First-principles data

MnAuAg(1 1 0) in I4mm, thickness t = 7.1 Å by PBEsol → density of electronic states g(E) within roughly 0.2 eV on either side of the Fermi level 0.567 states/eV per atom, electron spin polarization in an energy window around EF -27.72 %, largest local magnetic moment (spin contribution) 4.090 μ_B
Zr3Ir in C2, cobalt-on-iridium substitution, 1-in-8 replacement by r2SCAN → substitution energy E_sub 2.0 eV
In4GaTe3Se2 in Cm by HSE06 → density of electronic states g(E) within roughly 0.4 eV on either side of the Fermi level 0.374 states/eV per atom
ZrNb3V8 in P3m1, iron-on-vanadium substitution (site 2 of 4), 1-in-24 replacement by PBEsol → density of electronic states g(E) within roughly 0.4 eV on either side of the Fermi level 1.095 states/eV per atom
W3MoCrN5 in P3m1, Ta substituting for Mo, 1 in 4 by PBEsol → unit-cell edge length a 2.826 Å, unit cell dimension c 13.99 Å, mean distance between the dopant and its 6 nearest neighbours 2.167 Å, per-atom volume change ΔV/V0 0.389 %
TiTaWAl(1 1 0) in P4mm, thickness t = 11.5 Å by r²SCAN+SOC → E_surf 2.5 J/m2
AlB2-type tantalum diboride(10-11) in P6/mmm, thickness t = 16.6 Å by HISS → calculated energy band gap 0.0 eV [experimental value: bulk TaB2 (P6/mmm): band gap = 0 eV (metallic, no gap)]
VCr5 in Cmmm, neutral Cr vacancy (next to 8 Cr), 24-atom cell, V-rich by PBEsol → E_form 3.5 eV
TiRh3(10-11) in P63/mmc, thickness t = 9.5 Å by rev-vdW-DF2 → density of electronic states g(E) within roughly 0.2 eV on either side of the Fermi level 0.946 states/eV per atom
Ir3NiSi2 in P-4m2, arsenic-on-silicon substitution, 1-in-8 replacement by HSE06 → substitution energy E_sub 1.0 eV
NbW3Se6Te2 in Pm, neutral tungsten vacancy defect (site 3 of 3), 24 atoms/cell by r2SCAN (remark: doubtful: the cells may differ in a second way, such as a distortion that only some of them made, so their differences needn't come from the stated change) → density of electronic states g(E) within roughly 0.4 eV on either side of the Fermi level 0.407 states/eV per atom
imiterite Ag2HgS2(0 1 0), thickness t = 11.8 Å by HSEsol → valence band maximum below the vacuum level 6.0 eV
alpha-tin monoxide in P4/nmm by LDA → density of electronic states g(E) within roughly 0.4 eV on either side of the Fermi level 0.053 states/eV per atom
Sr2Ru3O8 in C2/m, (110) surface, 5.4 Å film by HISS → calculated energy band gap 2.8 eV
ScNi8P2 in C2/m by PBEsol → E_form -0.6 eV per atom
Li2Sr2AsP in Pmc21 by evGW@r²SCAN → calculated energy band gap 2.2 eV